We ran r2SCAN on the (10-12) facet of hexagonal ScHfSn (#194) and found that its work function is 3.73 eV. We ran r2SCAN on the (211) facet of tetragonal Pr2Pt2In (#127) and found that its work function is 3.34 eV. We ran r2SCAN on the (11-2) facet of triclinic Ni7PtSi8 (#2) (without spin polarization) and found that its work function is 5.17 eV. We ran r2SCAN on the (102) facet of tetragonal Sr2CuMnO3S (#129) and found that its work function is 3.38 eV.